{"formula": "monoclinic Fe2TiO4", "sg": "#15", "xc": "HSE", "calculated least direct gap [eV]": 1.39, "measured": "Fe2TiO4 (Fd-3m): band gap = 2.12 eV"}
{"formula": "cubic Hf2MnPd", "sg": "#225", "xc": "r²SCAN", "formation energy [eV/atom]": -0.26}
{"formula": "AgBi2F12", "sg": "P-1", "xc": "r²SCAN+rVV10", "field gradient Vzz (Ag) [×10²¹ V/m²]": -21.5, "field gradient's asymmetry (Ag)": 0.04, "field gradient Vzz (Bi) [×10²¹ V/m²]": 13.7, "field gradient's asymmetry (Bi)": 0.73, "quadrupole coupling size (Bi) [MHz]": 140, "highest NQR line (Bi) [MHz]": 22.2}
{"formula": "tetragonal BaPdO2", "sg": "#123", "xc": "r²SCAN", "absorption of a small sphere in water (400 to 700 nm) [μm²/μm³]": 7.9, "absorption of a small sphere in water (700 to 1350 nm) [μm²/μm³]": 14}